DFT results

According to PBEsol, Sr3Ca5N4F4 [Cm] has a formation enthalpy of -2.0 eV per atom. At the PET-OMat-S (machine-learned potential) level, orthorhombic Pd$_{2}$Ti$_{3}$Zr [Amm2, no. 38] shows a formation enthalpy of -0.4 eV per atom.